Calculated properties

transition-state theory with Eckart tunneling on PW6B95-D3(BJ)//ωB97X-D3(BJ) gives gas-phase CH3OH activation by RhCl(CO) through oxidative addition to yield RhH(CH3O)Cl(CO) (remark: the same calculation in ωB97M-V missed its lab check on rates; needs a change of spin, so may be far slower; may be far slower at low pressure) a log₁₀ k_∞ at 100 °C (singlet PES, k_∞ in cm³ molec⁻¹ s⁻¹) of -19.8, a log₁₀ k_∞ at 200 °C (singlet PES, k_∞ in cm³ molec⁻¹ s⁻¹) of -18.6, a log₁₀ k_∞ at 300 °C (singlet PES, k_∞ in cm³ molec⁻¹ s⁻¹) of -17.8 and a log₁₀ k_∞ at 400 °C (singlet PES, k_∞ in cm³ molec⁻¹ s⁻¹) of -17.2.
rev-vdW-DF2 with HSE06 band edges predicts that Zr on Sn's site in rutile SnO2 in P42/mnm (with the pure elements as reservoirs) (remark: not checked against measurements) has an E_form (E_F at midgap) of -5.01 eV and an equilibrium charge state for a mid-gap Fermi level of 0.00 e.
r2SCAN+rVV10 gives Si(OEt)4 adsorbed on hydroxylated wurtzite ZnO(10-10), with 3.0 terminal OH, 3.0 bridging OH and 3.0 H2O per nm² (0.75 intact molecules per nm²) a net QTAIM charge of the adsorbate of 0.01 e and a vacuum level shift upon adsorption of -0.25 eV.
HISS gives substitutional O on the C site in 4H-SiC (C_h site, net magnetic moment 0 μB when the charge is +2 and 1 μB when it is +1) (remark: this method missed its lab check) a trap level E_t − E_v (2+/+) of 2.45 eV and a trap depth E_c − E_t (2+/+) of 1.23 eV.